Computed values

| Compound | Symmetry | Functional | Formation energy [eV per atom] |
|---|---|---|---|
| Na2AlGaS4 | I-4, no. 82 | r²SCAN+rVV10 | -1.3 |